Pt5AlSi [P4/mmm], (001) surface by DFT (r2SCAN) -> work function 5.1 eV